First-principles data

Formula	Symmetry	System	Functional	Lowest zone-center optical phonon frequency (negative if imaginary) [cm-1]
RuOCl<sub>2</sub>	-	freestanding sheet, in-plane ε<sub>xx</sub> = ε<sub>yy</sub> = -1%	PET-MAD-S 1.6 (machine-learned potential)	134.6
cubic Ca<sub>3</sub>SbN	Pm-3m, #221	uniaxial ε_[110] = +2%, ε<sub>⊥</sub> = 0	PBEsol	96.69
CuGaSiO4	Cc	+1.5% biaxial strain in the (001) plane	PBE	85.59
tetragonal RuNiAl<sub>2</sub>	P4/mmm, #123	uniaxially strained by +1.6% along [001]	PET-OMat-S (machine-learned potential)	159.6
Si2N2O	Cmc21	at 4 GPa	LDA	209.0
monoclinic KNaH<sub>2</sub>O<sub>2</sub>	Pm, #6	-	SevenNet-l3i5+D3(BJ) (machine-learned potential)	-193.4
NdLaAl2Si2	Imm2	-	PET-OMat-S (machine-learned potential)	99.97
Si3Sn	P-4m2	-1.6% biaxial strain in the (001) plane	LDA	85.94
wurtzite CuCl	P6<sub>3</sub>mc, #186	-	PBE+D3(BJ)	29.29
trigonal Hg<sub>2</sub>SSe	P3m1, #156	-	Stillinger-Weber (force field)	23.61
zinc-blende MnN	F-43m	-1% biaxial strain in the (110) plane	r2SCAN	524.5
Ti2NbPt	Fm-3m	-	r2SCAN	165.7